According to SG4, KScO2(11-20) surface [P63/mmc] (film thickness 6.4 Å) has a VBM depth below vacuum of 3.4 eV.
According to LDA, RbCdInCl6(11-20) surface [P312] (film thickness 6.7 Å) has a VBM depth below vacuum of 7.5 eV.
According to PBEsol, the (001) surface of ZnAs2 [P43212] (14.5 Å film) has a VBM depth below vacuum of 4.8 eV.
At the r2SCAN level, a film with its surfaces parallel to the (010) planes of Hg3ZnS4 (approximately 8 Å thick, indexed in the ordered unit cell, with Se on the outermost S sites) shows a VBM depth below vacuum of 5.7 eV.
According to LDA, anti-CdCl2-type Cs2O(11-20) surface (film thickness 12.4 Å) has a VBM depth below vacuum of 2.5 eV.
At the r2SCAN level, Sn3GeSi2(010) surface [Cm] (film thickness: 6.4 Å, termination: H) shows a VBM depth below vacuum of 4.8 eV.
At the HSE06 level, GaAl4P4As(100) surface [Imm2] (film thickness 7.8 Å) shows a VBM depth below vacuum of 6.1 eV.
According to PBEsol, RbHgBr3(001) surface [C2/m] (film thickness 10.2 Å) has a VBM depth below vacuum of 6.3 eV.
At the HSE06 level, Sr2Cu2CoO2S2(100) surface [I4/mmm] (film thickness 7.6 Å) (remark: doubtful) shows a VBM depth below vacuum of 4.0 eV.
At the r2SCAN level, Sr2ZrSnO6(010) surface [P21/c] (film thickness 11.5 Å) shows a VBM depth below vacuum of 6.2 eV.
At the PBEsol level, a film with its surfaces parallel to the (10-11) planes of Na2Li2PbSb2 (approximately 8 Å thick, indexed in the ordered unit cell, with In on the outermost Li sites) shows a VBM depth below vacuum of 4.2 eV.
According to r²SCAN+rVV10, a sheet of GeO [Imm2] (4 layers) has a VBM depth below vacuum of 5.9 eV.
According to r2SCAN, the (100) surface of In4GaAs5 [I-4m2] (8.5 Å film) has a VBM depth below vacuum of 5.1 eV.
At the MS-PBEl level, a neutral missing Sn atom in a sheet of Sn3S4Se2 (36-atom host supercell) (remark: doubtful) shows a VBM depth below vacuum of 6.0 eV.
According to PBEsol, the (010) surface of Sc2Se3 [P21/m] (3.8 Å film) has a VBM depth below vacuum of 6.0 eV.
According to HSE06, SnGeSeTe(010) surface [R3m] (film thickness 8.3 Å) has a VBM depth below vacuum of 4.9 eV.